ordered ZnSe0.875S0.125 [F-43m, no. 216], carriers: both by HSE06 with spin-orbit coupling where it matters, at 300 K => electron density-of-states effective mass (HSE06) 0.15 m_0, HSE06 hole DOS mass 1.05 m_0